| Crystal | Space group | Theory | Distance from arsenic to the closest atom in its first coordination shell [Å] | Longest As bond length in the first coordination shell [Å] |
|---|---|---|---|---|
| C₄H₄As₈ | No. 14 | r2SCAN+D3(BJ) | 1.931 | 2.541 |
| In₃AsS₃ | No. 8 | HSE | 2.600 | 2.633 |
| Ga₇P₂As₃Sb₂ | No. 8 | r²SCAN | 2.452 | 2.487 |
| ordered Ta₀.₂₅Nb₀.₇₅As₀.₂₅P₀.₇₅ | No. 8 | r²SCAN | 2.603 | 2.610 |
| Ta₃Nb₂VAs₃P₃ | No. 5 | r²SCAN | 2.555 | 2.624 |
| ordered RuAs₁.₅P₀.₅ | No. 6 | HSE | 2.396 | 2.500 |